First-principles data

Calculations on Ti3In (Fm-3m) with DFT (r2SCAN) yield a net magnetization of 0.63 Bohr magnetons per atom.